{"formula": "ZrTi2Fe3", "sg": "P4/mmm", "xc": "r2SCAN+rVV10", "remark": "doubtful", "density of states within about 0.4 eV of the Fermi level [states/eV per atom]": 0.342}